Simulation summary

| crystal | symmetry | system | functional | remark | result |
|---|---|---|---|---|---|
| Hf$_{2}$S$_{5}$SeZr | No. 8 | - | r2SCAN | - | mean electron mass 0.59 electron masses |
| B$_{3}$CCo$_{8}$ | No. 89 | - | HISS | doubtful: the cell isn't fully relaxed | calculated band gap 0.0 eV |
| BaCdPt2In | F222 | - | r2SCAN | - | volume 24 Å³ per atom |
| ordered TiNbSe$_{0.75}$S$_{0.25}$ | No. 107 | - | r2SCAN+SOC | doubtful: it includes the strain energy of another functional's geometry | energy of formation -0.9 eV per atom |
| IrRh$_{3}$ | No. 221 | uniaxial strain ε = -3% along [001] | GAM | - | lowest optical phonon at the zone centre (negative if imaginary) 162.9 cm⁻¹ |
| ordered YGa$_{0.5}$Al$_{0.5}$N$_{2}$ | No. 82 | cell parameters taken from In$_{2}$GaAlN$_{4}$ | AM05 | doubtful | hole mass (harmonic mean over directions) 1.674 m_e |
| PbSi$_{5}$Sn$_{2}$ | No. 111 | - | TM | - | volume 25 Å³ per atom |
| S$_{2}$ScTl | No. 166 | - | r2SCAN | - | hole mass (harmonic mean over directions) 0.337 m_e |
| CaMg$_{6}$Sc | No. 187 | - | PET-OMat-S (machine-learned potential) | - | elastic constant C44 18.46 GPa; Poisson's ratio (Hill average) 0.280; longitudinal speed of sound in a polycrystal 5.449 km/s; transverse speed of sound in a polycrystal 3.010 km/s; elastic Debye temperature 343.3 K |
| AuGeP | No. 156 | - | r2SCAN | - | volume 18 Å³ per atom |
| Mo2TiSi3 | Amm2 | - | MS1 | - | volume 14 Å³ per atom |
| La$_{4}$S$_{3}$Sb$_{2}$ | No. 164 | - | HSE06+D3(BJ) | - | volume 30 Å³ per atom |
| HfTe | No. 129 | - | HSE06+D3(BJ) | doubtful: it relaxed to a cell whose proportions differ from the given one's by over 8% | volume 22 Å³ per atom |
| ordered Sr$_{2}$Sb$_{0.75}$As$_{0.25}$ | No. 38 | - | r2SCAN | - | density 4.306 g/cm³; mean distance to the nearest neighbour 3.302 Å; lattice constant a 7.080 Å; lattice constant b 7.080 Å; lattice constant c 17.56 Å; mean distance from Sb to its 9 nearest neighbours 3.520 Å |
| Cd3N2 | R-3c | - | PBEsol | - | volume 15 Å³ per atom |
| MgRb$_{2}$Se$_{4}$Si | No. 121 | - | PBEsol | doubtful | hole mass (harmonic mean over directions) 1.380 m_e |
| ClO$_{3}$Rb | No. 11 | - | HSE06 | - | calculated band gap 7.5 eV |
| Pt$_{5}$Ta | No. 12 | -1.5% (001) biaxial strain | r2SCAN | - | lattice constant a 8.854 Å; lattice constant b 3.839 Å; lattice constant c 5.708 Å; density 20.86 g/cm³; mean distance to the nearest neighbour 2.729 Å; shortest distance from Pt to its first shell of neighbours 2.723 Å |
| Fe$_{2}$MnNi$_{3}$ | No. 10 | - | LDA | doubtful: it includes the strain energy of another functional's geometry | energy of formation 0.0 eV per atom |
| AlScSn | No. 63 | - | PET-OMat-S (machine-learned potential) | - | energy of formation -0.4 eV per atom |
| Ba$_{3}$NiO$_{4}$ | No. 167 | uniaxial strain ε = -1.2% along [11-20] | MACE-MPA-0+D3(BJ) (machine-learned potential) | - | energy relative to the unstrained cell 0.866 meV/atom; uniaxial stress, positive in tension -1.259 GPa |
| NiPdSb | No. 216 | cell parameters taken from AuNiSb | LDA | - | net moment 0.0 μB per atom |
| HfP$_{2}$Sc | No. 166 | - | LDA | - | volume 17 Å³ per atom |
| ordered In$_{0.25}$Al$_{0.75}$Sb$_{0.5}$As$_{0.5}$ | No. 8 | - | r2SCAN | - | density 4.469 g/cm³; mean distance to the nearest neighbour 2.556 Å; lattice constant a 14.19 Å; lattice constant b 4.252 Å; lattice constant c 7.367 Å; β of the conventional cell 99.95 ° |
| CHgNiRh$_{2}$ | No. 123 | - | HSE06 | - | lowest optical phonon at the zone centre (negative if imaginary) 100.8 cm⁻¹ |
| Ti3TaSn2 | P-3m1 | - | r2SCAN | - | resistivity times mean free path, ρλ (along c) 13.97 10⁻¹⁶ Ω m² |
| Al$_{2}$CrZn | No. 119 | - | WC | - | density of states within about 0.2 eV of the Fermi level 0.266 states/eV per atom; mean Fermi velocity 1.669 10⁵ m/s |
| Ge$_{7}$Si$_{3}$Sn$_{2}$ | No. 156 | - | HSE06 | - | calculated band gap 0.0 eV |
| Cu$_{2}$P$_{2}$Zr | No. 164 | - | r2SCAN | without LO-TO splitting | top optical phonon 350 cm⁻¹ |
| Al$_{2}$HfSi | No. 63 | - | r2SCAN | - | energy of formation -0.4 eV per atom |
| Al$_{2}$BInP$_{4}$ | No. 160 | under 16 GPa | PBEsol+D3 | - | volume 17 Å³ per atom |
| ordered Ba$_{0.5}$Ca$_{0.5}$AgTeF | No. 99 | under 2 GPa | DD-RSH-CAM | - | calculated band gap 2.8 eV |